Q: What does HSE06 give for Chevrel-phase Mo3Te4 (remark: doubtful)?
A: The calculated energy separation between the highest filled and lowest empty states is 0.134 eV.